Simulation summary

VCoGe [Pnma] by SOGGA (remark: doubtful: it includes the strain energy of another functional's geometry) => formation energy -0.4 eV per atom
HfAsP [P4/nmm] by SevenNet-l3i5 (machine-learned potential) => formation energy -0.9 eV per atom
MoNi2Si3 [Pmc21] by HSE06 (remark: doubtful: it includes the strain energy of another functional's geometry) => formation energy -0.5 eV per atom
La2Cu4GeSbP2 [I212121] by vdW-DF3-opt2 (remark: doubtful: it includes the strain energy of another functional's geometry) => formation energy -0.7 eV per atom
BaSr5S3I6 [Cm] by rVV10 => formation energy -2.1 eV per atom
WVO4 [Pbcn] by HSE06 (remark: not the ground state; doubtful: it includes the strain energy of another functional's geometry) => formation energy -2.3 eV per atom
K2HgSeTe [P21/m] by LDA (remark: doubtful: it includes the strain energy of another functional's geometry) => formation energy -0.8 eV per atom
HfSnS4 [Pmc21] by LDA (remark: doubtful: it includes the strain energy of another functional's geometry) => formation energy -1.0 eV per atom
HfPt2S6 [R-3], nanosheet, 1-layer by optB88-vdW (remark: doubtful: it includes the strain energy of another functional's geometry) => formation energy -0.8 eV per atom
PdSe [P42/mmc] by r2SCAN => formation energy -0.4 eV per atom
Li2TiTeO6 [R3] by LDA (remark: doubtful: it includes the strain energy of another functional's geometry) => formation energy -2.3 eV per atom
Y3Ge2Si2 [C2/m] by PET-OMat-S (machine-learned potential) => formation energy -0.8 eV per atom
Cu2HgGeS3Se [Cm] by r²SCAN+SOC (remark: doubtful: it includes the strain energy of another functional's geometry) => formation energy -0.4 eV per atom
Ga6Al2As7Sb [Cm] by PET-OMAD-S (machine-learned potential) => formation energy -0.3 eV per atom
MgIn2SnO6 [R3] by PBEsol => formation energy -1.9 eV per atom
In2AlNAs2 [P3m1] by SG4 (remark: doubtful: it includes the strain energy of another functional's geometry) => formation energy 0.0 eV per atom
MnRh6In5 [Cmmm] by PBEsol => formation energy -0.4 eV per atom
CaCo2SiGe [I4mm] by optB88-vdW (remark: doubtful: it includes the strain energy of another functional's geometry) => formation energy -0.6 eV per atom
CoPt2Cu [R3m] by AM05 (remark: doubtful: it includes the strain energy of another functional's geometry) => formation energy 0.0 eV per atom
Sc4Sb3AsO12 [R3m] by MACE-MPA-0+D3(BJ) (machine-learned potential) => formation energy -2.6 eV per atom
Ag4In4Te7Se [P1] by MS0 (remark: doubtful: it includes the strain energy of another functional's geometry) => formation energy -0.3 eV per atom
Hf2VSnSe8 [P2/m], nanosheet, 1-layer by rVV10 (remark: not the ground state) => formation energy -0.7 eV per atom
Sc3PdNi2 [P4/mmm] by HSE06 (remark: doubtful: it includes the strain energy of another functional's geometry) => formation energy -0.7 eV per atom
TiMo2Al2 [P4/mbm] by r²SCAN+SOC => formation energy -0.3 eV per atom
MgCdCu2O4 [Cmmm] by SOGGA (remark: doubtful: the cell's symmetry or starting geometry may have kept it from a lower structure) => formation energy -1.1 eV per atom
Ba3SrPt4Te4 [C2/m] by PBEsol => formation energy -1.1 eV per atom
RhBiS2 [R-3m] by PET-OMat-S (machine-learned potential) => formation energy -0.4 eV per atom
TaMo3Se6Te2 [Cm] by PET-OMAD-S (machine-learned potential) (remark: doubtful: it includes the strain energy of another functional's geometry) => formation energy -0.6 eV per atom
Ta4N5 [I4/m] by MS1 (remark: doubtful: it includes the strain energy of another functional's geometry) => formation energy -1.0 eV per atom
Cu2SnSSe2 [Cmc21] by r2SCAN => formation energy -0.4 eV per atom
Cu6InO8 [Fm-3m] by HSE06 => formation energy -0.6 eV per atom
MgSc2Au2 [P4/mbm] by PET-OMat-S (machine-learned potential) => formation energy -0.7 eV per atom